AlN, scandium-calcium pair (Sc_Al–Ca_Al), charge 0, spin 1/2, about C1 symmetry, nucleus: Al with 4 N at 1.86 to 1.90 Å, 1.9 Å from the atom with the most spin by PBEsol on HSE06 geometries (remark: the isotropic part lacks core polarization) → isotropic ²⁷Al hyperfine coupling a -19.2 MHz, axial ²⁷Al hyperfine coupling b (A∥ = a + 2b) 0.43 MHz